Task: estimate the r2SCAN meta-GGA result for monoclinic Ba2Ge2Bi [P2_1/m].
Answer: E_f -0.8 eV atom⁻¹

Q: What does r2SCAN meta-GGA give for triclinic ZnW2O5 [P1]?
A: The cell volume per atom is 11 Å³ per atom.

Q: What does r2SCAN+rVV10 give for cubic SnPo(221) surface [Fm-3m]?
A: The surface energy per unit area is 0.4 J/m².

Task: estimate the r2SCAN+rVV10 result for monoclinic CrIr2O7 [P2_1/c] (remark: the magnetic order is undecided).
Answer: magnetic moment 0.2 μ_B/atom

Task: estimate the r2SCAN+U result for monoclinic Mo3TcO11 [Cm].
Answer: magnetic moment 0.0 μ_B/atom

Q: What does r2SCAN+rVV10 give for monoclinic Cu2HgRuSe4 [P2/m]?
A: The E_f is -0.2 eV atom⁻¹.

Task: estimate the r2SCAN meta-GGA result for hexagonal MnTiN2 [P6_3mc].
Answer: computed E_gap 0.6 eV

Q: What does r2SCAN meta-GGA give for triclinic La4Zn5P [P-1] (remark: the magnetic order is undecided)?
A: The largest atom-resolved magnetic moment is 0.10 Bohr magnetons, the magnetization is 0.00 T and the absolute DOS spin polarization at EF is 1 %.

Task: estimate the r2SCAN meta-GGA result for tetragonal CaNi4P2(100) surface [P4_2/mnm] (spin-paired calculation).
Answer: workfunction 2.7 eV

Task: estimate the r2SCAN meta-GGA result for tetragonal RhPt3Zn4 [P4/mmm].
Answer: shear modulus of elasticity 58 GPa and Young's modulus (Y) 159 GPa

Task: estimate the r2SCAN meta-GGA result for orthorhombic SrSn2O5 [P2_12_12_1].
Answer: cell volume per atom 14 Å³ per atom

Q: What does r2SCAN+rVV10 give for TaSe [C2/m]?
A: The cell volume per atom is 19 Å³ per atom.